DFT results

Task: estimate the PET-OMAD-S (machine-learned potential) result for AgTl3P2Se2 (P-4m2).
Answer: formation enthalpy 0.0 eV atom⁻¹